Cu₂MgSiTeSe₃ [Cm]; r2SCAN's bands fitted to HSE06's (with spin-orbit coupling); electronic band gap used (HSE06 hybrid functional, spin-orbit effects included): 1.70 eV
LaSc₃Se₆ [P2₁/m]; r2SCAN's bands fitted to HSE06's (with spin-orbit coupling); electronic band gap used (HSE06 hybrid functional, spin-orbit effects included): 0.99 eV
Ga₄SnSb₂Se [I-42m]; r2SCAN's bands fitted to HSE06's (with spin-orbit coupling); electronic band gap used (HSE06 hybrid functional, spin-orbit effects included): 0.58 eV
Ca₃CdO₄ [Pmmn]; r2SCAN's bands fitted to HSE06's (with spin-orbit coupling); electronic band gap used (HSE06 hybrid functional, spin-orbit effects included): 3.17 eV
Ga₂Te₂S [Cc]; r2SCAN's bands fitted to HSE06's (with spin-orbit coupling); electronic band gap used (HSE06 hybrid functional, spin-orbit effects included): 2.15 eV
Sr₃Rh(CN)₃ [P6₃/m]; r2SCAN's bands fitted to HSE06's (with spin-orbit coupling); electronic band gap used (HSE06 hybrid functional, spin-orbit effects included): 1.43 eV
Ruddlesden-Popper Ca₃Ti₂O₇; r2SCAN's bands fitted to HSE06's (with spin-orbit coupling); electronic band gap used (HSE06 hybrid functional, spin-orbit effects included): 4.06 eV
AgSbTeO₆ [P-31c]; r2SCAN's bands fitted to HSE06's (with spin-orbit coupling); electronic band gap used (HSE06 hybrid functional, spin-orbit effects included): 1.88 eV